MgBi2 (space group R-3m) by r2SCAN+rVV10 → formation energy -0.1 eV per atom
Zr₅NbN₅H₂ (space group #186) by DFT-r2SCAN → formation energy -1.5 eV per atom
Cu₆Ge₂HI₇ (space group #156) by HSE06+D3 → formation energy -0.2 eV per atom
CaYAlGe2 (space group Pnma) by DFT-PBEsol → formation energy -0.7 eV per atom
Ag₅InSn (space group #15) by DFT-r2SCAN → formation energy 0.0 eV per atom
Fe2WO5 (space group Cc) by r2SCAN+U → formation energy -1.8 eV per atom
Na2Hf2Sb2O (space group I4/mmm) by DFT-r2SCAN → formation energy -1.3 eV per atom
Cs2WOF6 (space group Cc) by DFT-HSE06 → formation energy -2.8 eV per atom
ScC (space group P-6m2) by DFT-PBEsol → formation energy -0.5 eV per atom
ZnSi₂PN₅ (space group #8) by DFT-r2SCAN → formation energy -0.8 eV per atom
Be₄Si₂PN₇ (space group #5) by DFT-r2SCAN → formation energy -1.3 eV per atom
Cs6Rb2HfSnO8 (space group P21) by DFT-r2SCAN → formation energy -1.9 eV per atom
InPbBi (space group #186) by r2SCAN+rVV10 → formation energy 0.0 eV per atom
ordered Ge₀.₅Si₀.₅B₃ (space group #74) by DFT-HSE06 → formation energy 0.0 eV per atom
Pd₅Au₇ (space group #65) by DFT-r2SCAN → formation energy -0.1 eV per atom
AcN (space group #160) by optB86b-vdW → formation energy -1.3 eV per atom
LiBaMnBi3 (space group P4/nmm) by r2SCAN+rVV10 → formation energy -0.6 eV per atom
SnTe (space group #160) by DFT-r2SCAN → formation energy -0.3 eV per atom; vs observed: SnTe (cubic, Fm-3m): formation enthalpy -61.1 kJ/mol, or -0.317 eV/atom
ordered Sn₀.₁Ge₀.₅Si₀.₄ (space group #1) by DFT-HSE06 → formation energy 0.0 eV per atom
NaAcS₂ (space group #141) by r2SCAN+rVV10 → formation energy -2.1 eV per atom
InGa2AlS4 (space group P3m1) by DFT-r2SCAN → formation energy -0.8 eV per atom
Ba4SrSn5O15 (space group P4/mmm) by r2SCAN+rVV10 → formation energy -2.6 eV per atom
BaRhSiH (space group P4/nmm) by DFT-r2SCAN → formation energy -0.8 eV per atom
Ag₂HgP₈ (space group #14) by DFT-r2SCAN → formation energy 0.0 eV per atom